cubic perovskite NiSrO3, Mg_Ni center, 1 out of 8
functional: PBEsol
remark: doubtful
electronic density of states near the Fermi level (within about 0.4 eV): 1.010 states/eV per atom
spin polarisation near the Fermi level: -38.25 %
total magnetic moment per cell: 6.776 μ_B
max. atomic spin moment ms: 0.358 μ_B

trigonal AgYS2 [No. 156]
functional: r²SCAN+D3(BJ)-ATM
electron effective mass: 0.90 m₀

tetragonal CuPtMg4 [No. 97]
functional: optB88-vdW
electronic density of states near the Fermi level (within about 0.2 eV): 0.413 states/eV per atom

tetragonal Zn3FeSc4 [No. 123], (110) facet, 6.8 Å slab
functional: PBEsol
average distance from each atom to its closest neighbor: 2.729 angstrom
z_max − z_min of the slab's atomic positions: 4.618 angstrom
minimum atomic pair distance r_min: 2.500 angstrom

monoclinic TlLiCl4 [No. 12], isolated sheet, number of layers: 3
functional: r²SCAN+D3(BJ)
valence band maximum below the vacuum level: 8.38 eV

cubic RuCo3V4 [No. 229]
functional: r²SCAN+rVV10
net magnetization: 0.83 Bohr magnetons per atom

cubic CoFe12Ge3 [No. 221], Si_Ge center, 1 out of 6
functional: PBEsol+DMFT
largest lasting magnetic moment of any d shell in the paramagnetic regime: 2.253 μ_B
largest instantaneous d-electron local moment: 2.557 μ_B

orthorhombic GeSiC2 [No. 40], (100) facet, 7.9 Å slab
functional: HSE06
valence band maximum below the vacuum level: 4.96 eV